Simulation summary

* β-HfMo$_{2}$O$_{8}$ (No. 15), +3% uniaxial strain along [100], other dimensions held: PBEsol lowest optical-branch frequency at the BZ center (negative for an imaginary mode) 66.38 cm-1
* SnAg<sub>2</sub>BeTe<sub>4</sub> (I-42m, No. 121), sheared by +1.5% between the [100] and [001] axes: r²SCAN average nearest-neighbor distance ⟨d$_{NN}$⟩ 2.597 Å, minimum first-shell distance around Ag 2.769 Å, distance from silver to the furthest atom in its first coordination sphere 2.772 Å
* InB3N4 (P-4m2): PBEsol (remark: doubtful) hole eff. mass (directional harmonic avg.) 0.726 m_0
* rhombohedral ordered Mg$_{2}$Si$_{0.5}$Ge$_{0.5}$ (No. 166): PET-OMAD-S (machine-learned potential) (remark: without LO-TO splitting) highest optical phonon frequency at Γ 281 cm-1
* monoclinic Li$_{2}$Ag$_{2}$SeS (No. 6): AFQMC crystal binding energy relative to isolated atoms 3.227 eV/atom
* Mn8C3N (C2/m): PBEsol cell volume per atom 9.3 Å^3/atom
* tetragonal Cs$_{3}$RbCa$_{4}$As$_{2}$Sb$_{2}$ (No. 107): r²SCAN (remark: doubtful) hole eff. mass (directional harmonic avg.) 1.508 m_0
* orthorhombic PtSi (Pnma), +6.75% shear strain between [010] and [100]: PET-MAD-S 1.6 (machine-learned potential) (remark: without LO-TO splitting) highest optical phonon frequency at Γ 390 cm-1
* epsilon-Au$_{3}$In, at 3 GPa: PET-OMAD-S (machine-learned potential) (remark: without LO-TO splitting) highest optical phonon frequency at Γ 166 cm-1
* hexagonal Sr$_{2}$Au$_{2}$PAs (No. 187): PBEsol Hill-averaged shear modulus G$_{H}$ 38.09 GPa, E$_{VRH}$ 96.25 GPa, elastic constant C$_{11}$ 155.7 GPa, elastic constant C$_{12}$ 65.02 GPa, elastic constant C$_{13}$ 33.26 GPa, elastic constant C$_{33}$ 81.17 GPa
* trigonal Mg$_{3}$Hg$_{2}$ZnS$_{6}$ (No. 156): PET-MAD-S 1.6 (machine-learned potential) cell volume per atom 23.3 Å^3/atom
* triclinic In$_{3}$Au$_{6}$BiSb$_{2}$ (No. 1): optB88-vdW (remark: doubtful: it includes the strain energy of another functional's geometry) E$_{f}$ -0.03 eV/atom
* orthorhombic GeZr$_{3}$C$_{3}$Sn (No. 38): PBEsol (remark: without LO-TO splitting) highest optical phonon frequency at Γ 573 cm-1
* orthorhombic Ta$_{2}$NbHfN$_{4}$ (No. 25): rVV10 E$_{f}$ -1.24 eV/atom
* orthorhombic In$_{3}$BSbAs$_{3}$ (No. 38): PET-OMat-S (machine-learned potential) Hill-averaged shear modulus G$_{H}$ 28.60 GPa, E$_{VRH}$ 72.86 GPa, ν (Hill average) 0.274, theoretical Vickers hardness (H$_{v}$, empirical model) 4.319 GPa, longitudinal wave speed c$_{L}$ in a polycrystal 4.096 km s⁻¹, transverse elastic wave velocity in the polycrystal 2.287 km s⁻¹
* CuAgIn2S4 (I-4): PET-OMAD-S (machine-learned potential) Hill-averaged shear modulus G$_{H}$ 16.77 GPa, E$_{VRH}$ 46.42 GPa, highest zone-center phonon frequency of the computed cell 312.6 cm-1, formation energy referenced to the I$\bar{4}$2d phases of CuInS$_{2}$ and AgInS$_{2}$ 4.773 meV per atom, ν (Hill average) 0.384, longitudinal wave speed c$_{L}$ in a polycrystal 4.245 km s⁻¹
* alpha-NiS (P63/mmc): PET-OMat-S (machine-learned potential) lowest optical-branch frequency at the BZ center (negative for an imaginary mode) 99.99 cm-1
* Mg6ZnS2Se5 (R3m): r²SCAN lowest optical-branch frequency at the BZ center (negative for an imaginary mode) 27.78 cm-1
* monoclinic Ba$_{2}$SrCaTe$_{4}$ (No. 10): WC cell volume per atom 37.7 Å^3/atom
* tetragonal BaSrLaCa$_{3}$ (No. 139): r2SCAN+SOC electronic DOS in a window of about ±0.4 eV centered on the Fermi energy 1.453 states/eV per atom, formation energy referenced to the P4/mmm phases of BaSr$_{2}$Ca$_{3}$ and BaLa$_{2}$Ca$_{3}$ 25.29 meV per atom
* KZnCl3 (Cmc21): RS-DDH computed minimum direct energy gap 7.332 eV
* monoclinic InB$_{2}$NSb$_{2}$ (No. 8): revTPSS (remark: doubtful) electronic DOS in a window of about ±0.2 eV centered on the Fermi energy 0.166 states/eV per atom
* Ti2GeSi3 (P4/nmm): WC electronic DOS in a window of about ±0.4 eV centered on the Fermi energy 0.815 states/eV per atom
* trigonal ZnH$_{2}$CdO$_{2}$Cl$_{2}$ (No. 156): r²SCAN cell volume per atom 14.0 Å^3/atom
* rhombohedral HgMg$_{5}$S$_{4}$Te$_{2}$ (No. 146): PBEsol (remark: without LO-TO splitting) highest optical phonon frequency at Γ 350 cm-1
* rhombohedral Pt$_{6}$SnPb$_{5}$ (No. 155), -2.25% biaxial strain in the (0001) plane, other dimensions held: AM05 electronic DOS in a window of about ±0.4 eV centered on the Fermi energy 0.438 states/eV per atom
* cubic Cs$_{2}$NaAlH$_{6}$ (No. 225): LDA (remark: without LO-TO splitting) highest optical phonon frequency at Γ 1434 cm-1
* RbSiH3 (P21/m): SCAN+rVV10 cell volume per atom 17.5 Å^3/atom
* tetragonal LaRh$_{2}$In$_{2}$B (No. 123): LDA electronic DOS in a window of about ±0.2 eV centered on the Fermi energy 0.959 states/eV per atom
* rhombohedral ordered VSe$_{0.25}$S$_{1.75}$ (No. 160): rev-vdW-DF2 electronic DOS in a window of about ±0.4 eV centered on the Fermi energy 0.641 states/eV per atom, spin polarisation near the Fermi level 12.25 %, largest local spin magnetic moment μ$_{spin}$ 0.655 μ_B
* tetragonal Y$_{2}$ZrN$_{3}$ (No. 139): MACE-MPA-0 (machine-learned potential) lowest optical-branch frequency at the BZ center (negative for an imaginary mode) 149.5 cm-1
* CuBiS2 (Pnma): r²SCAN E$_{f}$ -0.38 eV/atom [lab value: formation enthalpy -138.2 kJ/mol (298 K, EMF)]